crystal & space group & functional & remark & result \\
\hline
tetragonal Mn5SiB2 & I4/mcm & r2SCAN meta-GGA & - & mean atomic volume 10.1 A^3/atom \\
monoclinic MoCrCsF6 & C2/c & r2SCAN+U & - & mean Bader charge on cesium atoms 0.95 e; mean Bader charge on chromium atoms 1.60 e; mean Bader charge on molybdenum atoms 2.15 e; mean Bader charge on fluorine atoms -0.78 e \\
trigonal SbB2O4F & P32 & r2SCAN meta-GGA & - & average volume of antimony atoms by Bader partitioning 17.5 Å³; average volume of boron atoms by Bader partitioning 1.1 Å³; average volume of oxygen atoms by Bader partitioning 12.5 Å³; average volume of fluorine atoms by Bader partitioning 14.9 Å³ \\
Mg3MnSe4 & P-43m & r2SCAN+rVV10 & - & total magnetic moment per atom 0.00 μB/atom \\
cubic PtCoMnTi & F-43m & r2SCAN meta-GGA & - & Mn-site μ_spin magnitude (incl. SOC) 3.89 μB; Co-site μ_spin magnitude (incl. SOC) 1.72 μB; Pt-site μ_spin magnitude (incl. SOC) 0.38 μB; net spin magnetisation including spin-orbit coupling 5.92 μB per formula unit \\
cubic TcHfSr2O6 & Fm-3m & r2SCAN meta-GGA & - & θCW -430 K \\
triclinic C16H14IN3O2 & P1 & HSE06 hybrid DFT & - & theoretical direct band gap 3.98 eV; bandgap calculated with spin–orbit coupling (SOC) 3.93 eV; theoretical minimum direct band gap with spin-orbit coupling 3.95 eV \\
cubic PtMnTi2 & Fm-3m & r2SCAN meta-GGA & - & mean atomic volume 15.1 A^3/atom \\
orthorhombic Ir2CoScB2 & Cmmm & r2SCAN meta-GGA & - & mean Bader charge on scandium atoms 1.68 e; mean Bader charge on cobalt atoms -0.04 e; mean Bader charge on iridium atoms -0.77 e; mean Bader charge on boron atoms -0.05 e \\
monoclinic FrScC2O6 & C2/c & r2SCAN meta-GGA & - & electric field gradient Vzz at C 2.74 ×10²¹ V/m²; electric field gradient asymmetry η at the carbon nucleus 0.09 \\
La2CuS4 & P21/m & r2SCAN meta-GGA & - & interband part of Im ε(ω) at a photon energy of 3 eV 3.6; interband part of Im ε(ω) at a photon energy of 5 eV 7.7 \\
C14H14Cl2N4O4 & P21/c & r2SCAN+rVV10 & - & effective mass of electrons 4.20 m_e \\
orthorhombic AuV3 & Cmmm & r2SCAN meta-GGA & - & first-neighbor distance r(V–V) 2.55 Å; first-neighbor distance r(Au–Au) 2.68 Å \\
Tl3IBr2 & P-3m1 & r2SCAN+rVV10 & - & average volume of thallium atoms by Bader partitioning 33.1 Å³; average volume of iodine atoms by Bader partitioning 49.6 Å³; average volume of bromine atoms by Bader partitioning 39.0 Å³ \\
monoclinic NbSrRbS4 & P21/m & r2SCAN+rVV10 & elastically unstable & C44 7.2 GPa; C55 13.3 GPa; C66 -3.1 GPa; C15 -10.2 GPa; C25 -0.7 GPa; C35 1.5 GPa \\
tetragonal Sn2PdMgLa & I-4m2 & r2SCAN meta-GGA & - & electric field gradient Vzz at La 3.50 ×10²¹ V/m²; electric field gradient asymmetry η at the lanthanum nucleus 0.00; absolute value of eQV_zz/h at the lanthanum nucleus 17.4 MHz; highest-frequency La NQR line 3.73 MHz; electric field gradient Vzz at Mg -0.47 ×10²¹ V/m²; electric field gradient asymmetry η at the magnesium nucleus 0.00 \\
BaMn2Sb2 & I4/mmm & r2SCAN+rVV10 & - & electron occupation of the 5p subshell per antimony atom 4.5; centroid of the occupied Sb 5p PDOS (E_VBM = 0) -2.49 eV \\
orthorhombic CoTmCsS3 & Cmcm & r2SCAN+rVV10 & - & electron occupation of the 5p subshell per cesium atom 6.0; centroid of the occupied Cs 5p PDOS (E_VBM = 0) -8.10 eV; electron occupation of the 5d subshell per thulium atom 1.9; electron occupation of the 3d subshell per cobalt atom 7.4; centroid of the occupied Co 3d PDOS (E_VBM = 0) -2.48 eV; electron occupation of the 3p subshell per sulfur atom 4.9 \\
4H hexagonal perovskite CrBaO3 & - & r2SCAN+U & - & spontaneous magnetization 0.36 T; degree of spin polarisation at the Fermi energy 100 % \\
Li2SrCeF8 & I-4 & r2SCAN shifted to the HSE06 gap & - & static refractive index n(0) 1.55; electronic contribution to the dielectric constant 2.41; index of refraction at 589 nm 1.58; zero-frequency electronic birefringence Δn(0) 0.030; birefringence Δn at 589 nm 0.034; Abbe value 32 \\
monoclinic Mo4W3Ta4 & C2/m & r2SCAN meta-GGA & - & mean Bader charge on tantalum atoms 0.47 e; mean Bader charge on tungsten atoms -0.41 e; mean Bader charge on molybdenum atoms -0.16 e \\
trigonal PtBiTe & P3m1 & r2SCAN+rVV10 & - & electric field gradient Vzz at Bi 16.5 ×10²¹ V/m²; electric field gradient asymmetry η at the bismuth nucleus 0.00; absolute value of eQV_zz/h at the bismuth nucleus 168 MHz; highest-frequency Bi NQR line 28.0 MHz; electric field gradient Vzz at Te 1.26 ×10²¹ V/m²; electric field gradient asymmetry η at the tellurium nucleus 0.00 \\
Mg7Mn & P-6m2 & r2SCAN meta-GGA & - & formation enthalpy 0.04 eV per atom \\
tetragonal Al2CoMn & I4/mmm & r2SCAN meta-GGA & - & optical dielectric constant (real part, 633 nm) 3.9; imaginary part of the relative permittivity at 633 nm 31 \\
orthorhombic IrNi2Nb & Cmcm & r2SCAN meta-GGA & - & nearest-neighbour bond length d(Ni–Ir) 2.56 Å; nearest-neighbour bond length d(Nb–Ni) 2.62 Å \\
tetragonal ordered LaAu2Ga0.5Al1.5 & P-4m2 & r2SCAN meta-GGA & - & absolute value of eQV_zz/h at the gallium nucleus 10.3 MHz; highest-frequency Ga NQR line 5.14 MHz \\
tetragonal AuNbTa2 & P4/mmm & r2SCAN meta-GGA & - & mean atomic volume 17.8 A^3/atom \\
Sr2Pt4InBi3 & P-4m2 & r2SCAN+rVV10 & - & plasma frequency 4.04 eV; root-mean-square Fermi velocity 5.42 ×10⁵ m/s; ρλ 17.4 ×10⁻¹⁶ Ω m²; ħω_p,min 2.33 eV; max. plasma freq. 4.67 eV; electrical resistivity times electron mean free path (ρ·λ) for transport along the best axis 13.3 ×10⁻¹⁶ Ω m² \\
orthorhombic CdGdCsTe3 & Cmcm & r2SCAN+rVV10 & - & electric field gradient Vzz at Cs 2.80 ×10²¹ V/m²; electric field gradient asymmetry η at the cesium nucleus 0.28; absolute value of eQV_zz/h at the cesium nucleus 0.232 MHz; highest-frequency Cs NQR line 0.049 MHz; electric field gradient Vzz at Gd 6.81 ×10²¹ V/m²; electric field gradient asymmetry η at the gadolinium nucleus 0.05 \\
trigonal LiKTeCl6 & P312 & r2SCAN shifted to the HSE06 gap+SOC & - & static refractive index n(0) 1.96; electronic contribution to the dielectric constant 3.85; index of refraction at 589 nm 2.07; zero-frequency electronic birefringence Δn(0) 0.028; birefringence Δn at 589 nm 0.036; Abbe value 11 \\
rhombohedral P2TeSe6 & R3 & r2SCAN+rVV10 & - & Pugh's ratio B/G 1.72; longitudinal speed of sound 2.80 km/s; S-wave velocity VS 1.60 km/s; average speed of sound 1.78 km/s; Debye temperature 177 K; minimum lattice thermal conductivity 0.37 W/(m·K) \\
monoclinic C8H17N3O5 & P21 & r2SCAN+rVV10 & - & energy separation between the two highest valence bands 0.00 eV \\